Simulation summary

| compound | symmetry | system | theory | remark | result |
|---|---|---|---|---|---|
| trigonal HgCd$_5$S$_3$Se$_3$ | P3m1 | $\mathrm{Mn_{Cd}}$ defect (site 1 of 5), 1 out of 15 | PBEsol | - | substitution energy 0.52 eV |
| monoclinic CaP$_2$O$_4$H$_4$ | C2/c | neutral $\mathrm{V_{P}}$ defect, supercell size: 44 atoms | HISS | doubtful | theoretical largest energy gap near the Fermi level 3.570 eV |
| trigonal Hf$_5$SSe$_9$ | P3m1 | - | RS-DDH | - | theoretical largest energy gap near the Fermi level 1.045 eV; theoretical HOMO-LUMO gap 1.045 eV |
| tetragonal Al$_4$Ta$_2$Zr | I4/mmm | (101) facet, 4.2 Å thick film | LDA | - | density of states within about 0.2 eV of the Fermi energy 0.929 states/eV per atom |
| zinc-blende mercury sulfide | - | $\mathrm{P_{S}}$ defect, 1 out of 16 | PBEsol | - | substitution energy 1.19 eV |
| CaZr4Zn5 | P4/mmm | (101) surface, 6.6 Å film | r2SCAN | - | average nearest-neighbor distance ⟨d$_{NN}$⟩ 2.815 Å; slab thickness between the outermost nuclei 5.822 Å; separation of the closest pair of atoms 2.718 Å |
| RhPtPd4 | C2/m | (001) surface, 8.4 Å film | r2SCAN | - | workfunction 5.24 eV |
| TaMnCo2 | Fm-3m | V substituting for Mn, 1 in 8 | MACE-MPA-0 (machine-learned potential) | - | substitution energy 0.36 eV |
| monoclinic NbZrTe$_4$ | C2/m | neutral $\mathrm{Te_{Nb}}$ defect, supercell size: 36 atoms | r2SCAN | - | density of states within about 0.4 eV of the Fermi energy 0.462 states/eV per atom |
| triclinic Al$_3$Cu$_2$Ti$_5$ | P$\bar{1}$ | neutral $\mathrm{V_{Cu}}$ defect, 30-site supercell, all Δμ = 0 relative to the elemental phases | r2SCAN | - | formation energy E$_f$ 1.97 eV |
| monoclinic V$_3$ScLuO$_8$ | Cm | - | HSE06 | - | magnetic moment 0.38 μ_B/atom |
| hexagonal Cr$_4$GeC$_2$P | P$\bar{6}$m2 | $\mathrm{Se_{P}}$ defect, 1 out of 4 | r2SCAN | - | a 3.043 Å; cell length c 11.59 Å; average distance from the dopant site to its 6 nearest neighbors 2.482 Å; lattice volume change on a per-atom basis 2.856 % |
| tetragonal RhFeBaP$_2$ | I$\bar{4}$m2 | (100) facet, 5.8 Å thick film | PBEsol | - | workfunction 3.89 eV |
| rhombohedral In$_2$Ni$_3$Se$_2$ | R$\bar{3}$m | $\mathrm{Pt_{Ni}}$ defect, 1 out of 12 | PBEsol | - | density of states within about 0.4 eV of the Fermi energy 0.501 states/eV per atom |
| monoclinic magnesium pyrovanadate (Mg$_2$V$_2$O$_7$) | C2/m | neutral $\mathrm{Vac_{O}}$ defect (4-fold site), supercell size: 33 atoms | WC | - | M$_{tot}$ per cell 2 μ_B; largest local spin magnetic moment μ$_{spin}$ 0.536 μ_B |
| Ni5SbGe2S8 | I-4m2 | far pair | HSE06 | doubtful: it includes the strain energy of another functional's geometry | pair interaction energy E$_{int}$ (negative values indicate attraction) -0.175 eV |
| monoclinic Sb$_2$AsS$_2$ | C2/m | $\mathrm{Bi_{As}}$ defect, 1 out of 6 | rVV10 | - | density of states within about 0.4 eV of the Fermi energy 0.047 states/eV per atom |
| fluorite-type Sn$_2$Pt | - | $\mathrm{Sb_{Sn}}$ defect, 1 out of 16 | OFR2 | - | density of states within about 0.4 eV of the Fermi energy 0.389 states/eV per atom |
| rhombohedral SnMn$_2$MgO$_6$ | R3 | neutral $\mathrm{V_{Mn}}$ defect (site 1 of 2), supercell size: 40 atoms | PBEsol | - | M$_{tot}$ per cell 25 μ_B; largest local spin magnetic moment μ$_{spin}$ 3.596 μ_B |
| monoclinic PtSnO$_4$ | C2/m | nanosheet, 2 layers thick | HSE06+D3 | - | theoretical band gap 3.87 eV |
| orthorhombic MgBaS$_2$ | Pnma | (100) facet, 14.3 Å thick film | PBEsol+D3(BJ) | - | theoretical E$_g$ (direct) 1.149 eV |
| tetragonal SnSrLi$_2$Se$_4$ | I$\bar{4}$2m | $\mathrm{Na_{Li}}$ defect, 1 out of 8 | r2SCAN | - | substitution energy 0.30 eV |
| hexagonal InPt$_3$ | P6$_3$/mmc | (0001) facet, 11.5 Å thick film | HSE06 | doubtful: it includes the strain energy of another functional's geometry | surface energy σ 1.43 J/m2 |
| RbK2Bi | P-6m2 | (11-20) surface, 6.2 Å film | WC | - | ionization energy 1.24 eV |
| monoclinic Sn$_3$In$_5$Au$_4$ | Cm | $\mathrm{Al_{In}}$ defect (site 3 of 5), 1 out of 15 | r2SCAN | - | a 8.066 Å; unit-cell edge length b 4.669 Å; cell length c 15.52 Å; average distance from the dopant site to its 4 nearest neighbors 2.686 Å; lattice volume change on a per-atom basis -1.051 % |
| Ni2 P2 U1 | No. 139 | - | r²SCAN-L | - | density of states within about 0.4 eV of the Fermi energy 0.877 states/eV per atom; spin polarization near E$_F$ 32.10 %; largest local spin magnetic moment μ$_{spin}$ 2.078 μ_B |
| trigonal Ga$_3$InTe$_3$S | P3m1 | - | SOGGA11-X | - | theoretical largest energy gap near the Fermi level 2.707 eV; theoretical HOMO-LUMO gap 2.707 eV |
| hexagonal germanium diiodide (GeI$_2$) | P6$_3$mc | nanosheet, 2 layers thick | rVV10 | - | electron band mass 0.22 m₀ |
| Ba3Ta2O7 | I4/mmm | neutral Ta vacancy, 24-atom cell, from the pure elements | MACE-MPA-0 (machine-learned potential) | - | formation energy E$_f$ 3.14 eV |
| tetragonal SnNi$_2$BaSb | P4/nmm | neutral $\mathrm{V_{Ba}}$ defect, supercell size: 30 atoms | optB88-vdW | - | density of states within about 0.4 eV of the Fermi energy 0.718 states/eV per atom |
| monoclinic GeSbSe | C2/m | nanosheet, 2 layers thick | HSEsol | - | electron affinity χ 4.20 eV |
| orthorhombic GaNiY | Pnma | (010) facet, 6.4 Å thick film | HSE12 | - | density of states within about 0.2 eV of the Fermi energy 0.592 states/eV per atom |